CsRbVS$_3$ (No. 12) by r²SCAN+rVV10 → field gradient Vzz (Cs) 2.46 ×10²¹ V/m², field gradient's asymmetry (Cs) 0.13, quadrupole coupling size (Cs) 0.204 MHz, highest NQR line (Cs) 0.044 MHz, field gradient Vzz (Rb) -2.29 ×10²¹ V/m², field gradient's asymmetry (Rb) 0.85
BiVO$_3$ (No. 14) by r²SCAN+U → field gradient Vzz (Bi) -15.2 ×10²¹ V/m², field gradient's asymmetry (Bi) 0.58, quadrupole coupling size (Bi) 155 MHz, highest NQR line (Bi) 25.2 MHz
Ni4CBi2 (I4/mmm) by DFT (r2SCAN) → field gradient Vzz (C) -0.22 ×10²¹ V/m², field gradient's asymmetry (C) 0.00, field gradient Vzz (Bi) 14.0 ×10²¹ V/m², field gradient's asymmetry (Bi) 0.00, quadrupole coupling size (Bi) 143 MHz, highest NQR line (Bi) 23.8 MHz
FeGaGe (Fddd) by DFT (r2SCAN) → field gradient Vzz (Ge) -14.7 ×10²¹ V/m², field gradient's asymmetry (Ge) 0.40, quadrupole coupling size (Ge) 69.4 MHz, highest NQR line (Ge) 11.4 MHz
BaAg$_3$Bi$_2$ (No. 12) by r²SCAN+rVV10 → field gradient Vzz (Ba) -0.95 ×10²¹ V/m², field gradient's asymmetry (Ba) 0.17, quadrupole coupling size (Ba) 5.44 MHz, highest NQR line (Ba) 2.73 MHz
BaIrAs2 (Cmcm) by DFT (r2SCAN) → field gradient Vzz (Ba) 1.54 ×10²¹ V/m², field gradient's asymmetry (Ba) 0.55, quadrupole coupling size (Ba) 8.77 MHz, highest NQR line (Ba) 4.60 MHz
Ac3TaO7 (Cmcm) by DFT (r2SCAN) → field gradient Vzz (Ta) 19.3 ×10²¹ V/m², field gradient's asymmetry (Ta) 0.12, quadrupole coupling size (Ta) 1480 MHz, highest NQR line (Ta) 317 MHz
Ba2Ce3Se8 (C2/m) by r²SCAN+rVV10 → field gradient Vzz (Ba) -4.16 ×10²¹ V/m², field gradient's asymmetry (Ba) 0.11, quadrupole coupling size (Ba) 23.7 MHz, highest NQR line (Ba) 11.9 MHz
Sc$_5$Ru$_6$Si (No. 71) by DFT (r2SCAN) → field gradient Vzz (Si) 0.96 ×10²¹ V/m², field gradient's asymmetry (Si) 0.85
Sc$_3$As (No. 63) by DFT (r2SCAN) → field gradient Vzz (As) -5.10 ×10²¹ V/m², field gradient's asymmetry (As) 0.80, quadrupole coupling size (As) 38.4 MHz, highest NQR line (As) 21.1 MHz
K2CePd3S6 (Fmmm) by r²SCAN+rVV10 → field gradient Vzz (Ce) -7.27 ×10²¹ V/m², field gradient's asymmetry (Ce) 0.21
BaAg$_2$Nb$_2$O$_7$ (No. 44) by DFT (r2SCAN) → field gradient Vzz (Nb) 3.21 ×10²¹ V/m², field gradient's asymmetry (Nb) 0.61, quadrupole coupling size (Nb) 24.8 MHz, highest NQR line (Nb) 4.01 MHz
Tb2CuB8O16 (P21/c, no. 14) by r²SCAN+U → field gradient Vzz (Cu) -18.1 ×10²¹ V/m², field gradient's asymmetry (Cu) 0.14, quadrupole coupling size (Cu) 96.3 MHz, highest NQR line (Cu) 48.3 MHz
CuSi (No. 71) by DFT (r2SCAN) → field gradient Vzz (Cu) -2.15 ×10²¹ V/m², field gradient's asymmetry (Cu) 0.12, quadrupole coupling size (Cu) 11.5 MHz, highest NQR line (Cu) 5.74 MHz, field gradient Vzz (Si) 0.60 ×10²¹ V/m², field gradient's asymmetry (Si) 0.23
Sr$_8$As$_2$N$_3$ (No. 12) by r²SCAN+rVV10 → field gradient Vzz (As) -6.70 ×10²¹ V/m², field gradient's asymmetry (As) 0.18, quadrupole coupling size (As) 50.4 MHz, highest NQR line (As) 25.3 MHz
NaInTeSe (No. 9) by r²SCAN+rVV10 → field gradient Vzz (Na) -0.47 ×10²¹ V/m², field gradient's asymmetry (Na) 0.90, quadrupole coupling size (Na) 1.19 MHz, highest NQR line (Na) 0.671 MHz, field gradient Vzz (In) 8.05 ×10²¹ V/m², field gradient's asymmetry (In) 0.26
CaSnB$_2$S$_6$ (No. 148) by DFT (r2SCAN) → field gradient Vzz (B) 2.41 ×10²¹ V/m², field gradient's asymmetry (B) 0.00, quadrupole coupling size (B) 2.36 MHz, highest NQR line (B) 1.18 MHz, field gradient Vzz (S) -10.9 ×10²¹ V/m², field gradient's asymmetry (S) 0.83
In(SeO3)F (P21/m) by DFT (r2SCAN) → field gradient Vzz (F) 13.0 ×10²¹ V/m², field gradient's asymmetry (F) 0.07
C$_{14}$H$_{18}$BrF$_2$NO$_3$ (No. 4) by r²SCAN+rVV10 → field gradient Vzz (N) -8.83 ×10²¹ V/m², field gradient's asymmetry (N) 0.27, quadrupole coupling size (N) 4.36 MHz, highest NQR line (N) 3.57 MHz, field gradient Vzz (Br) 77.1 ×10²¹ V/m², field gradient's asymmetry (Br) 0.10
RbTlHfSe$_3$ (No. 11) by r²SCAN+rVV10 → field gradient Vzz (Rb) -7.22 ×10²¹ V/m², field gradient's asymmetry (Rb) 0.07, quadrupole coupling size (Rb) 23.3 MHz, highest NQR line (Rb) 11.7 MHz, field gradient Vzz (Tl) -10.1 ×10²¹ V/m², field gradient's asymmetry (Tl) 0.15
RuP (No. 62) by DFT (r2SCAN) → field gradient Vzz (Ru) 6.62 ×10²¹ V/m², field gradient's asymmetry (Ru) 0.74, quadrupole coupling size (Ru) 73.7 MHz, highest NQR line (Ru) 20.4 MHz, field gradient Vzz (P) -5.77 ×10²¹ V/m², field gradient's asymmetry (P) 0.47
KCaAsCl$_6$ (No. 149) by r²SCAN+rVV10 → field gradient Vzz (K) -0.30 ×10²¹ V/m², field gradient's asymmetry (K) 0.00, quadrupole coupling size (K) 0.434 MHz, highest NQR line (K) 0.217 MHz, field gradient Vzz (Ca) 0.96 ×10²¹ V/m², field gradient's asymmetry (Ca) 0.00
SrCaMgSi$_2$O$_7$ (No. 4) by DFT (r2SCAN) → field gradient Vzz (Sr) -6.57 ×10²¹ V/m², field gradient's asymmetry (Sr) 0.25, quadrupole coupling size (Sr) 48.4 MHz, highest NQR line (Sr) 8.03 MHz, field gradient Vzz (Ca) -2.56 ×10²¹ V/m², field gradient's asymmetry (Ca) 0.19
Tl9GdSe6 (I4/m) by r²SCAN+rVV10 → field gradient Vzz (Gd) -6.91 ×10²¹ V/m², field gradient's asymmetry (Gd) 0.00, quadrupole coupling size (Gd) 212 MHz, highest NQR line (Gd) 106 MHz
FrAsBrF$_3$ (No. 12) by DFT (r2SCAN) → field gradient Vzz (Fr) -8.78 ×10²¹ V/m², field gradient's asymmetry (Fr) 0.96, field gradient Vzz (As) -25.0 ×10²¹ V/m², field gradient's asymmetry (As) 0.05, quadrupole coupling size (As) 188 MHz, highest NQR line (As) 94.1 MHz
KNdW$_2$O$_8$ (No. 12) by DFT (r2SCAN) → field gradient Vzz (K) -1.93 ×10²¹ V/m², field gradient's asymmetry (K) 0.58, quadrupole coupling size (K) 2.81 MHz, highest NQR line (K) 1.48 MHz
TiOI (No. 59) by r²SCAN+U+rVV10 → field gradient Vzz (Ti) -0.90 ×10²¹ V/m², field gradient's asymmetry (Ti) 0.30, quadrupole coupling size (Ti) 5.36 MHz, highest NQR line (Ti) 1.14 MHz, field gradient Vzz (O) -2.23 ×10²¹ V/m², field gradient's asymmetry (O) 0.71
Ca$_2$Rh$_3$IrSn$_4$ (No. 115) by DFT (r2SCAN) → field gradient Vzz (Ca) 0.56 ×10²¹ V/m², field gradient's asymmetry (Ca) 0.46, quadrupole coupling size (Ca) 0.552 MHz, highest NQR line (Ca) 0.116 MHz
ordered HgSe$_{0.5}$S$_{0.5}$ (No. 156) by r²SCAN+rVV10 → field gradient Vzz (Se) 3.32 ×10²¹ V/m², field gradient's asymmetry (Se) 0.00, field gradient Vzz (S) -0.90 ×10²¹ V/m², field gradient's asymmetry (S) 0.00, quadrupole coupling size (S) 1.51 MHz, highest NQR line (S) 0.753 MHz
Rb$_4$GaBr$_5$ (No. 79) by r²SCAN+rVV10 → field gradient Vzz (Rb) -1.23 ×10²¹ V/m², field gradient's asymmetry (Rb) 0.78, quadrupole coupling size (Rb) 3.96 MHz, highest NQR line (Rb) 2.17 MHz, field gradient Vzz (Ga) -4.97 ×10²¹ V/m², field gradient's asymmetry (Ga) 0.00
KSiBO4 (P31c) by DFT (r2SCAN) → field gradient Vzz (B) 0.166 ×10²¹ V/m², field gradient's asymmetry (B) 0.00, quadrupole coupling size (B) 0.163 MHz, highest NQR line (B) 0.082 MHz
Na8VP4 (Fd-3m) by DFT (r2SCAN) → field gradient Vzz (V) 0.00 ×10²¹ V/m², field gradient Vzz (P) -0.93 ×10²¹ V/m², field gradient's asymmetry (P) 0.00